Within r²SCAN, SrPdAuSi2 in I-4m2 (+2.4% uniaxial strain along [110], other dimensions held) is found to have a mean distance to the nearest neighbour of 2.667 Å, a shortest distance from Pd to its first shell of neighbours of 2.553 Å and a longest distance from Pd to its first shell of neighbours of 2.553 Å. Within r²SCAN, Ga3BP4 in R3m, #160 (under uniaxial strain of +2% in the [0001] direction, other dimensions fixed) is found to have a mean distance to the nearest neighbour of 2.223 Å, a shortest distance from Ga to its first shell of neighbours of 2.317 Å and a longest distance from Ga to its first shell of neighbours of 2.389 Å. cesium zirconium chloride (Cs2ZrCl6) in P-3m1, #164 (under uniaxial strain of +1.5% in the [1-100] direction, other dimensions fixed) was studied in HSE, where its mean distance to the nearest neighbour equals 2.749 Å, its shortest distance from Zr to its first shell of neighbours equals 2.472 Å and its longest distance from Zr to its first shell of neighbours equals 2.475 Å. Within r²SCAN, CuAsSe in Pnma, #62 (in the unit cell of CuAsTe) is found to have a mean distance to the nearest neighbour of 2.470 Å and a mean distance from the Se site to its 4 nearest neighbours of 2.515 Å. Within r²SCAN, FrAgCu2Se2 in C2/m (+2% biaxial strain in the (010) plane, other dimensions held) is found to have a mean distance to the nearest neighbour of 2.573 Å, a shortest distance from Se to its first shell of neighbours of 2.280 Å and a longest distance from Se to its first shell of neighbours of 2.541 Å. Within r²SCAN, RuPt in P4/mmm, #123 (shear strain of +1.8% between the [100] and [001] directions) is found to have a mean distance to the nearest neighbour of 2.712 Å, a shortest distance from Pt to its first shell of neighbours of 2.712 Å and a longest distance from Pt to its first shell of neighbours of 2.753 Å. Within r²SCAN, YAuInAl4 in P4/mmm, #123 (in the unit cell of YRhInAl4) is found to have a mean distance to the nearest neighbour of 2.710 Å and a mean distance from the Au site to its 8 nearest neighbours of 2.592 Å. KAg2PSe4 in I-42m, #121 (in the unit cell of KAg2PS4) was studied in r²SCAN, where its mean distance to the nearest neighbour equals 2.383 Å and its mean distance from the Se site to its first shell of neighbours equals 2.172 Å. Within r²SCAN, ordered ZrMoAl0.75Ga0.25 in Amm2, #38 (+2.4% (001) biaxial strain, out-of-plane dimension fixed) is found to have a mean distance to the nearest neighbour of 2.782 Å, a shortest distance from Ga to its first shell of neighbours of 2.761 Å and a longest distance from Ga to its first shell of neighbours of 2.902 Å. Within r²SCAN, LaY2NO2 in P-3m1, #164 (in the unit cell of LaSc2NO2) is found to have a mean distance to the nearest neighbour of 2.301 Å and a mean distance from the Y site to its 6 nearest neighbours of 2.278 Å. Within r²SCAN, TiTaSi2 in P2/m, #10 (in the unit cell of TiTaAl2) is found to have a mean distance to the nearest neighbour of 2.829 Å and a mean distance from the Si site to its 12 nearest neighbours of 2.875 Å. hafnium silicate (HfSiO4) in I41/amd, #141 (shear strain of +3% between the [110] and [001] directions) was studied in r²SCAN, where its mean distance to the nearest neighbour equals 1.701 Å, its shortest distance from O to its first shell of neighbours equals 1.619 Å and its longest distance from O to its first shell of neighbours equals 1.628 Å. Within r²SCAN, LiNbSeO6 in R3, #146 (in the unit cell of LiNbTeO6) is found to have a mean distance to the nearest neighbour of 1.856 Å and a mean distance from the Se site to its 6 nearest neighbours of 1.826 Å. Within r²SCAN, Cu2MgSiS4 in I-42m (on the lattice of Cu2CdSiS4) is found to have a mean distance to the nearest neighbour of 2.238 Å and a mean distance from the Mg site to its 4 nearest neighbours of 2.488 Å. ordered In0.5Ga0.5Se in P3m1, #156 (shear strain of +4.5% between the [11-20] and [0001] directions) was studied in HSE06+D3, where its mean distance to the nearest neighbour equals 2.551 Å, its shortest distance from In to its first shell of neighbours equals 2.605 Å and its longest distance from In to its first shell of neighbours equals 2.621 Å. Within HSE, MgGaTlSe2Te2 in C2 (+4.5% shear strain between [001] and [010]) is found to have a mean distance to the nearest neighbour of 2.554 Å, a shortest distance from Ga to its first shell of neighbours of 2.431 Å and a longest distance from Ga to its first shell of neighbours of 2.640 Å. Within HSE, CdZn3Se2Te2 in Cm (+3.6% biaxial strain in the (001) plane, other dimensions held) is found to have a mean distance to the nearest neighbour of 2.595 Å, a shortest distance from Cd to its first shell of neighbours of 2.717 Å and a longest distance from Cd to its first shell of neighbours of 2.878 Å. Within r²SCAN, CaScTaAu2 in I-4m2, #119 (in the unit cell of CaScTaIr2) is found to have a mean distance to the nearest neighbour of 2.741 Å and a mean distance from the Au site to its 5 nearest neighbours of 2.614 Å. Within r²SCAN, ordered Sn0.5Ge0.5 in Imm2, #44 (shear strain of +2.25% between the [010] and [100] directions) is found to have a mean distance to the nearest neighbour of 2.568 Å, a shortest distance from Ge to its first shell of neighbours of 2.489 Å and a longest distance from Ge to its first shell of neighbours of 2.684 Å. HfNb3CN3 in P3m1, #156 (in the unit cell of HfZr3CN3) was studied in r²SCAN, where its mean distance to the nearest neighbour equals 2.277 Å and its mean distance from the Nb site to its 6 nearest neighbours equals 2.305 Å. Within r²SCAN, MoPt in Pmma, #51 (under uniaxial strain of +1% in the [001] direction, other dimensions fixed) is found to have a mean distance to the nearest neighbour of 2.729 Å, a shortest distance from Mo to its first shell of neighbours of 2.729 Å and a longest distance from Mo to its first shell of neighbours of 2.856 Å. Within r²SCAN, tantalum pentoxide (Ta2O5) in Pmmn, #59 (remark: doubtful: two programs disagree under PBEsol) is found to have a mean distance to the nearest neighbour of 1.902 Å and a shortest distance from O to its first shell of neighbours of 1.860 Å. Within HSE, Sc2GaN3 in I4/mmm, #139 (+2% (001) biaxial strain, out-of-plane dimension fixed) is found to have a mean distance to the nearest neighbour of 2.131 Å, a shortest distance from Ga to its first shell of neighbours of 2.133 Å and a longest distance from Ga to its first shell of neighbours of 2.260 Å. BaCuAs in P-6m2, #187 (in the unit cell of BaPdAs) was studied in r²SCAN, where its mean distance to the nearest neighbour equals 2.834 Å and its mean distance from the Cu site to its 3 nearest neighbours equals 2.515 Å. SnSi5 in P3m1, #156 (in the unit cell of GeSi5) was studied in GGA-PBEsol, where its mean distance to the nearest neighbour equals 2.323 Å and its mean distance from the Sn site to its 4 nearest neighbours equals 2.468 Å. Within r²SCAN, half-Heusler ZrPtPb (in the unit cell of ZrPtSn) is found to have a mean distance to the nearest neighbour of 2.763 Å and a mean distance from the Pb site to its 4 nearest neighbours of 2.763 Å. Nb6As5P in P-62m (on the lattice of Mo6As5P) was studied in r²SCAN, where its mean distance to the nearest neighbour equals 2.516 Å and its mean distance from the Nb site to its 6 nearest neighbours equals 2.534 Å. rhombohedral aluminum carbide (shear strain of +3.38% between the [1-100] and [0001] directions) was studied in r²SCAN, where its mean distance to the nearest neighbour equals 1.958 Å, its shortest distance from Al to its first shell of neighbours equals 1.915 Å and its longest distance from Al to its first shell of neighbours equals 2.160 Å. Within r²SCAN, CdAsO2Cl in P21/m (on the lattice of CdSbO2Cl) is found to have a mean distance to the nearest neighbour of 2.080 Å and a mean distance from the As site to its 4 nearest neighbours of 1.958 Å. Within r²SCAN, La3GaO in Pm-3m (on the lattice of La3AlO) is found to have a mean distance to the nearest neighbour of 2.726 Å and a mean distance from the Ga site to its 12 nearest neighbours of 3.560 Å. BiFeB2O6 in R-3, #148 (in the unit cell of YFeB2O6) was studied in HSE, where its mean distance to the nearest neighbour equals 1.525 Å and its mean distance from the Bi site to its 6 nearest neighbours equals 2.346 Å. BiInSe2 in R3m (on the lattice of YInSe2) was studied in HSE, where its mean distance to the nearest neighbour equals 2.950 Å and its mean distance from the Bi site to its 6 nearest neighbours equals 2.941 Å.